Simulation summary

compound; symmetry; system; theory; result
Ta2GaC MAX phase; -; under an applied pressure of 8 GPa; SG4; mean density of states in a window of roughly ±0.2 eV centred on EF 0.352 states/eV per atom
Ta3MoN2; P3m1; -1.5% biaxial strain in the (0001) plane; DFT (r2SCAN); "mean density of states in a window of roughly ±0.2 eV centred on EF 0.478 states/eV per atom; E(ε) − E(0) 4.944 meV per atom; average in-plane stress (tensile positive) -4.128 GPa"
BaCdPt; P4/nmm; +1.2% biaxial strain in the (001) plane; DFT (r2SCAN); "mean density of states in a window of roughly ±0.2 eV centred on EF 0.256 states/eV per atom; E(ε) − E(0) 1.074 meV per atom; average in-plane stress (tensile positive) 0.523 GPa"
Ca2Co3Cd; R-3m; spins up-up-down; LDA (VWN); "mean density of states in a window of roughly ±0.2 eV centred on EF 1.457 states/eV per atom; spin polarisation of the electronic states near the Fermi level 3.91 %; largest local magnetic moment (spin contribution) 0.751 μ_B; energy referenced to the solution from a parallel initial spin alignment 103.2 meV per Co atom"